a 5-layer stack of WS2 in AbA BcB CaC AbA CaC stacking (sites lettered from the bottom, anions in capitals) was studied in LDA (remark: not checked against measurements; the LDA lacks long-range dispersion), where its layer-layer binding energy per vdW interface equals 12.10 meV/Å².